{"formula": "Hg3BeSeTe3", "sg": "Amm2", "case": "at p = 2 GPa", "xc": "r²SCAN", "average volume per atom [A^3/atom]": 29}
{"formula": "Ti-Mo-Pt compound Ti2MoPt", "sg": "P4/mmm", "xc": "GGA-PBEsol", "average volume per atom [A^3/atom]": 15}